First-principles data

Within r²SCAN+rVV10, (0001)-oriented wurtzite Al₀.₈₆Sc₀.₁₄N between short-circuited nitrogen-terminated NbN(111) electrodes (8 cation planes thick, ordered alloy with zigzag chains of the rarer cation, rock-salt NbN strained to fit the film, single domain, at the interface that the polarization points toward) (remark: not checked against measurements; an electrode reconstructed; an interface reacted) is found to have an areal density of contacts from the film's Al to the electrode's N of 8.2 per nm², a shortest length of contacts from the film's Al to the electrode's N of 1.95 Å, a mean length of contacts from the film's Al to the electrode's N of 2.04 Å, an areal density of contacts from the film's Sc to the electrode's N of 3.3 per nm², a shortest length of contacts from the film's Sc to the electrode's N of 2.34 Å and a mean length of contacts from the film's Sc to the electrode's N of 2.37 Å.